DFT results

When ordered Sc0.5In0.5N (P4/mmm, #123) (uniaxial strain ∥ [100]: -0.5%) is calculated with PET-MAD-S 1.6 (machine-learned potential), the strain energy per atom is 0.320 meV/atom and the longitudinal stress in uniaxial tension (+) or compression (−) is -1.721 GPa. We ran DFT-PBE on Pb2TiSnO6 (Pmm2) (+1.5% biaxial strain in the (100) plane) and found that its strain energy per atom is 2.556 meV/atom and its ⟨σ∥⟩ (tension positive) is 2.114 GPa.